{"compound": "monoclinic Cd2Sn2PSb3", "space_group": "C2", "system": "(001) in-plane biaxial strain of -2.4%", "method": "GGA-PBEsol", "calculated energy gap [eV]": 0.0}
{"compound": "HfAl8", "space_group": "I4/mmm", "method": "HISS", "calculated energy gap [eV]": 0.0}
{"compound": "Fe3CoMn2", "space_group": "C2/m", "system": "-1.6% biaxial strain in the (001) plane", "method": "HSEsol", "calculated energy gap [eV]": 0.0}
{"compound": "orthorhombic Cs2KRbMg2Cd2Sb4", "space_group": "Fmm2", "system": "uniaxial [100] strain of +1.2%", "method": "HSE", "calculated energy gap [eV]": 0.8}
{"compound": "rhombohedral W7O6F30", "space_group": "R-3", "system": "same cell size and shape as Te7O6F30", "method": "GGA-PBEsol", "calculated energy gap [eV]": 3.1}
{"compound": "Os2Ni9As", "space_group": "P4/mmm", "method": "MGGAC", "calculated energy gap [eV]": 0.0}
{"compound": "monoclinic Ti2ZrMoS8", "space_group": "P2/m", "system": "uniaxial [100] strain of -2.25%", "method": "PBEsol+DMFT", "calculated energy gap [eV]": 0.0}
{"compound": "orthorhombic InGaPAs", "space_group": "Pmm2", "system": "+1.6% (001) biaxial strain, out-of-plane dimension fixed", "method": "M08-SO", "calculated energy gap [eV]": 2.5}
{"compound": "tetragonal SrAuBi", "space_group": "P4/nmm", "method": "GGA-PBEsol", "calculated energy gap [eV]": 0.0}
{"compound": "HfGa2-type TiAl2", "system": "(001) in-plane biaxial strain of +3%", "method": "GGA-PBEsol", "calculated energy gap [eV]": 0.0}
{"compound": "V2TaIr9", "space_group": "P4/mmm", "method": "HSE", "calculated energy gap [eV]": 0.0}
{"compound": "orthorhombic Pb2STe", "space_group": "Fddd", "system": "I41/amd atomic arrangement", "method": "HSE", "calculated energy gap [eV]": 0.8}